DFT results

Calculations on tetragonal CuRhAl₂ (space group P4/mmm, No. 123) with HISS yield a volume of 13.1 Å³/atom.
Calculations on Sc3InN4 (space group Pm-3m) (at 2.5 GPa) with DFT-r2SCAN yield a volume of 11.7 Å³/atom.